nickel monogermanide (P6/mmm, no. 191), (10-10) slab, 10.0 Å film; PBEsol; surface energy per unit area 1.56 J m⁻²
Rb2LiAlH6 (Fm-3m), (110) surface, 8.4 Å film; HISS (remark: doubtful: it includes the strain energy of another functional's geometry); surface energy per unit area 0.37 J m⁻²
DyNiSb2 (P4/nmm, no. 129), (1 0 0) slab, 4.3 Å film; PBEsol+SOC; surface energy per unit area 0.93 J m⁻²
Li3UO4 (I4/mmm), (100) surface, 4.4 Å film; PBEsol+U; surface energy per unit area 0.64 J m⁻²
FeCo2Ni4 (R3m, no. 160), (11-20) slab, 6.1 Å film; EAM (force field); surface energy per unit area 2.07 J m⁻²
RbLiCl2 (P4/nmm), (100) surface, 7.1 Å film; r2SCAN+rVV10; surface energy per unit area 0.30 J m⁻²
Co6Cu (C2/m, no. 12), (0 0 1) slab, 22.0 Å film; MEAM (force field); surface energy per unit area 2.12 J m⁻²
SrHfPt (P4/nmm, no. 129), (1 0 0) slab, 9.3 Å film; MS0 (remark: doubtful: it includes the strain energy of another functional's geometry); surface energy per unit area 1.18 J m⁻²
Mg4La2IrRh (Amm2), (010) surface, 10.4 Å film; PBEsol; surface energy per unit area 1.02 J m⁻²
KGeVCl6 (P312, no. 149), (11-20) slab, 9.8 Å film; r2SCAN+rVV10; surface energy per unit area 0.20 J m⁻²
K3NbSe2Te2 (Fmm2, no. 42), (1 1 0) slab, 8.1 Å film; HISS (remark: doubtful: it includes the strain energy of another functional's geometry); surface energy per unit area 0.17 J m⁻²
Co3Al4 (R-3m, no. 166), (0001) slab, 19.2 Å film; r²SCAN; surface energy per unit area 1.84 J m⁻²